Calculated properties

Crystal & Space group & Method & Remark & Formation enthalpy [eV atom⁻¹] \\
\hline
orthorhombic ZnHg$_2$SSe$_2$ & No. 36 & TM & doubtful: it includes the strain energy of another functional's geometry & -0.3 \\
tetragonal HgMg$_3$O$_4$ & No. 115 & HSE06 & - & -2.0 \\
SrCaCdAsSb & Cmc21 & LAK & doubtful: it includes the strain energy of another functional's geometry & -1.0 \\
rhombohedral SrCaBiBr & No. 160 & SCAN & doubtful: it includes the strain energy of another functional's geometry & -1.5 \\
orthorhombic Cs$_2$Sn$_2$Cl$_5$I & No. 38 & WC & doubtful: it includes the strain energy of another functional's geometry & -1.4 \\
orthorhombic Cs$_2$InSb & No. 38 & PBEsol+D3(BJ) & - & -0.3 \\
orthorhombic Nb$_4$C$_3$N & No. 42 & HSE06 & - & -0.5 \\
monoclinic W$_7$Ru & No. 12 & r2SCAN & - & 0.1 \\
rhombohedral BeZnSeTe & No. 160 & mBEEF & - & -0.6 \\
orthorhombic RbSc$_2$Br$_7$ & No. 65 & r2SCAN & - & -2.0 \\
rhombohedral Zr$_2$InN & No. 166 & SevenNet-0 (machine-learned potential) & - & -1.1 \\
orthorhombic MgTi$_2$Pt$_2$ & No. 71 & revTPSS & - & -0.6 \\
Ba2ScBiO6 & Fm-3m & r2SCAN & - & -2.7 \\
Sc3HfZr2Ni6 & C2/m & PET-OMat-S (machine-learned potential) & - & -0.4 \\
monoclinic Cs$_2$NaTaTe$_2$Se$_2$ & No. 5 & SCAN & - & -1.1 \\
monoclinic Mo$_2$SiGe$_3$ & No. 8 & r2SCAN & - & -0.2 \\